Calculated properties

Task: estimate the r2SCAN meta-GGA result for an O atom (bonded to 3 In and 1 Ga; 3.72 Å from the defect) at interstitial H (charge +1; as a hydroxyl; nearest metals In at 2.4 Å, In at 2.8 Å, Zn at 2.8 Å, In at 2.8 Å and In at 2.9 Å) in amorphous oxide with a metal composition of In:Ga:Zn = 3:1:1 (remark: such values missed their lab check; a learned potential made the glass).
Answer: quadrupole coupling C_Q of ¹⁷O -1.11 MHz and field-gradient asymmetry η 0.26

Task: estimate the r2SCAN-D4/SMD//B3LYP-D4 with no outer waters result for the reaction [MoF<sub>6</sub>(OH)]⁻ + HF ⇌ [MoF<sub>7</sub>]⁻ + H<sub>2</sub>O in aqueous solution (remark: not checked against measurements, and ωB97M-V/SMD's mean absolute error on binding constants is 8.1 log units).
Answer: log10 of the equilibrium constant at 25 °C 1.7

Task: estimate the r2SCAN + one-dimensional multiphonon theory with HSE06 coupling result for the Rh<sub>Ga</sub> defect in IGZO (InGaZnO<sub>4</sub>) [P2/m] (with its cations ordered, net spin 2 μB at charge 0 and 1 μB at charge -1) (remark: one charge would lose its carrier to a band; from an extrapolated curve; other routes probably dominate; such values missed their lab check badly, and real capture can be far faster).
Answer: direct multiphonon capture cross-section at 300 K (hole capture at charge -1) 1.9e-18 cm²

Q: What does r2SCAN+rVV10 give for pyridine adsorbed on bare monoclinic WO3(001) (coverage 0.92 per nm², intact)?
A: The adsorption energy (negative if bound) is -1.59 eV.

Q: What does harmonic transition-state theory on RPBE//rev-vdW-DF2 give for dissociation of adsorbed CH<sub>3</sub>CH<sub>2</sub>CH<sub>2</sub>C into CH<sub>3</sub>CH<sub>2</sub>CHC* and H* on Si-terminated NbSi<sub>2</sub>(10-12)?
A: The log10 of the forward rate constant in s⁻¹ (200 °C) is 2.4, the log10 of the forward rate constant in s⁻¹ (300 °C) is 4.2, the log10 of the forward rate constant in s⁻¹ (400 °C) is 5.4 and the log10 of the backward rate constant in s⁻¹ (300 °C, per site at unit coverages) is 5.4.

Task: estimate the HSE06 hybrid DFT result for an O vacancy in an Mo(110)-electrode stack of amorphous Al<sub>2</sub>O<sub>3</sub> holding 6.2 more O per nm² (1.2 Å from the electrode's outer plane at interface 2, at a site bonded to 1 Al + 3 Mo, 8.9×10¹³ per cm²) (remark: one site in one model; unstable Bader basins).
Answer: number of Bader electrons that the electrode gains from the defect 0.97

Q: What does r2SCAN meta-GGA give for diffusion of the interstitial N in bulk CsCl-type IrAl (remark: not checked against measurements)?
A: The migration barrier is 0.48 eV.

Q: What does transition-state theory on optB88-vdW//r2SCAN+rVV10 give for the reaction [C4H9S]* + Hf(NO3)4 → NO3* + [C4H9S]Hf(NO3)3 at a full inhibitor layer of butanethiol (bound by BuSH → C4H9S* + ½ H2; 6.1 per nm²), less one molecule per cell, on clean copper (111) surface (1.48 nm² cell, gas at 10 Pa) (remark: not checked against measurements; from a constrained structure, not a true saddle; the adsorbed precursor is ionized, so this holds only at about one per cell; the products lie above the transition state; with estimated vibrations)?
A: The log10 of the rate constant of the reaction from the adsorbed state in s⁻¹ (250 °C) is -9.4.

Q: What does rev-vdW-DF2 give for COOH on Al-terminated θ-CuAl<sub>2</sub>(001)?
A: The net Bader charge on the adsorbate is -1.05 e, the work function change on adsorption (one adsorbate per 1.46 nm²) is -0.25 eV and the highest harmonic wavenumber of the adsorbate is 3475 cm-1.

Q: What does DFT (PBEsol) give for dizirconium silicide (Zr<sub>2</sub>Si) [I4/mcm] (r2SCAN structure)?
A: The ballistic conductance per area (across the (001) plane) is 0.538 ×10¹⁵ S/m², the ballistic conductance per area (across the (100) plane) is 0.312 ×10¹⁵ S/m², the ballistic conductance per area (across the (110) plane) is 0.307 ×10¹⁵ S/m², the ballistic conductance per area (across the (101) plane) is 0.477 ×10¹⁵ S/m² and the ballistic conductance per area (across the (111) plane) is 0.440 ×10¹⁵ S/m².

Q: What does r2SCAN meta-GGA give for an O atom (bonded to 2 In and 1 Ga; 2.67 Å from the defect) at interstitial H (charge +1; as a hydroxyl; nearest metals In at 2.7 Å, In at 2.8 Å, In at 2.8 Å, In at 3.0 Å and In at 3.0 Å) in amorphous In-Ga oxide (In:Ga = 3:1) (remark: such values missed their lab check; a learned potential made the glass; includes a lasting rearrangement of the glass)?
A: The quadrupole coupling C_Q of ¹⁷O is 4.81 MHz and the field-gradient asymmetry η is 0.56.

Task: estimate the HISS result for a near-interface Si dangling-bond defect backed by one N and two C at nitrided SiO₂ on 4H-SiC(11-20) (0.6 Å into the 4H-SiC from interface 2, total charge 0, reaction: Si• + NH3 → Si-NH2 + H) (remark: one path at one site in one model; the bonds that change differ from those named; an end point may not be fully relaxed; not checked against measurements).
Answer: forward barrier 1.82 eV, reverse barrier 0.76 eV and reaction energy (final less initial state) 1.06 eV

Task: estimate the ωB97X-D3(BJ) result for gaseous BCl(NMe2)⁺ (singlet, cation of: chloro(dimethylamido)boron).
Answer: B-Cl distance 1.634 Å, B-N distance 1.318 Å and Cl-B-N angle 180 degrees

Task: estimate the HISS result for the In<sub>Hf</sub> defect in monoclinic hafnium oxide [P2<sub>1</sub>/c] (net spin 1 μB at charge 0 and 0 μB at charge -1) (remark: the same atoms are lower as another defect; such values missed their lab check).
Answer: vertical emission energy if radiative (electron capture at charge 0) 3.94 eV

Task: estimate the ωB97M-V//r2SCAN+rVV10 result for the reaction O-TaCl4* + BH3 → O-TaHCl3* + BH2Cl (ligand swap with a co-reactant; following O-H* + TaCl5 → O-TaCl4* + HCl; the grafted Ta is bonded to one O and one OH of the surface) on α-cristobalite SiO<sub>2</sub>(101) terminated by 4.9 non-geminal single silanol groups per nm² (1.63 nm² cell) (remark: not checked against measurements).
Answer: adsorption energy before reaction (negative if bound) -0.78 eV, reaction energy (from the separated reactants to the separated products) 0.49 eV, reaction energy (from the separated reactants to the separated products, at the best site found) 0.30 eV, reaction energy (from the separated reactants to the adsorbed products, before desorption) -0.20 eV and desorption energy of the gaseous product 0.69 eV

Task: estimate the ωB97M(2)//PBE0-D3(BJ) result for the gas-phase reaction Co(MeCp)(chd) + NH3 → Co(NH2)(chd) + MeCpH (chd: 1,3-cyclohexadiene) (remark: not checked against measurements; the saddle lies below the separated products; far from the other functionals; the products need a change of spin; the barrier from the reactants' complex may be much higher).
Answer: activation enthalpy at 298 K (one step, from separated reactants) 289.6 kJ/mol

Task: estimate the HSE06 hybrid DFT result for the Cu<sub>C</sub> defect in carbon (C) [Fd-3m] (charge +1, spin 1, about C3v symmetry, nucleus: C with 3 C at 1.50 Å and 1 Cu at 1.82 Å, 1.82 Å from the atom with the most spin).
Answer: isotropic ¹³C hyperfine coupling a -3.86 MHz, axial ¹³C hyperfine coupling b (A∥ = a + 2b) -3.08 MHz, net spin on the atom (in its Voronoi cell) -0.045 electrons, net s spin on the atom (in its PAW sphere) -0.002 electrons and net p spin on the atom (in its PAW sphere) -0.034 electrons

Q: What does detailed balance with unit sticking on optB88-vdW//rev-vdW-DF2 give for MoO<sub>2</sub>Br<sub>2</sub>* on Mo(111) (remark: the same calculation in rev-vdW-DF2 missed its lab check on binding energies)?
A: The log10 of the desorption rate constant in s⁻¹ (200 °C) is -48.4, the log10 of the desorption rate constant in s⁻¹ (300 °C) is -36.8 and the log10 of the desorption rate constant in s⁻¹ (400 °C) is -28.7.

Task: estimate the a collision-limit estimate on PBE0-D3(BJ) result for the gas-phase reaction AlI2 → AlI + I (remark: not checked against measurements).
Answer: log10 of an upper bound on the high-pressure rate constant in s⁻¹ (200 °C) -4.4, log10 of an upper bound on the high-pressure rate constant in s⁻¹ (300 °C) -1.0 and log10 of an upper bound on the high-pressure rate constant in s⁻¹ (400 °C) 1.4

Q: What does HSE06-D3(BJ)//r2SCAN+rVV10 give for the reaction N-H* + Si2H6 → N-SiH2(SiH3)* + H2 on amorphous Si2N2O with 1.7 NH2, 3.4 OH and 3.4 NH per nm² (1.18 nm² cell) (remark: r2SCAN+rVV10 missed its lab check on barriers; its edge-sharing tetrahedra may be unusually reactive; one patch of a glass that a learned potential made; the slab has a lower form)?
A: The activation barrier (from the adsorbed state) is 1.58 eV and the transition-state energy (relative to the separated reactants) is 1.00 eV.

Task: estimate the HSE06 ΔSCF result for an N atom (bonded to 1 Al at 1.91 Å and 3 Ga at 1.94 to 1.97 Å; 3.2 Å from the defect's centre; 6.1 Å into the Al0.25Ga0.75N from the interface at the N face (000-1) of Al0.25Ga0.75N) at an N vacancy (charge +1; 6.1 Å into the Al0.25Ga0.75N from the interface at the N face (000-1) of Al0.25Ga0.75N) in a stack of Al<sub>2</sub>O<sub>3</sub>-on-Al<sub>0.25</sub>Ga<sub>0.75</sub>N heterostructure with (0001) substrate orientation (remark: atoms' shifts narrowly missed their lab check; one small model of the interface; the glass has partly ordered).
Answer: core-level N 1s binding-energy shift (relative to the same atom without the defect) 0.43 eV

Task: estimate the rev-vdW-DF2 result for Al_2 on single-layer MoS<sub>2</sub> (lowest form found, unreacted with the surface) (remark: the same calculation in r2SCAN+rVV10 missed its lab check).
Answer: binding energy per atom against isolated adatoms (positive if bound) 0.17 eV, energy to detach one atom as an isolated adatom 0.34 eV, energy per atom relative to the bulk metal 1.66 eV and binding energy per atom against free atoms (positive if bound) 1.69 eV

Q: What does harmonic transition-state theory on RPBE//rev-vdW-DF2 give for the reaction CHCHO* → HCO* + CH* on Ru(10-15)?
A: The log10 of the forward rate constant in s⁻¹ (200 °C) is 7.8, the log10 of the forward rate constant in s⁻¹ (300 °C) is 8.8, the log10 of the forward rate constant in s⁻¹ (400 °C) is 9.4 and the log10 of the backward rate constant in s⁻¹ (300 °C, per site at unit coverages) is 4.4.

Q: What does r2SCAN on HSE06 geometries give for interstitial H in wurtzite GaN [P63mc] (charge 0, spin 1/2, about C3v symmetry, nucleus: N with 4 Ga at 1.94 to 1.96 Å, 2.43 Å from the atom with the most spin, mean of 3 alike) (remark: this charge is never the stable one)?
A: The quadrupole coupling eQVzz/h of ¹⁴N is -0.09 MHz and the net spin on the atom (in its Voronoi cell) is 0.045 electrons.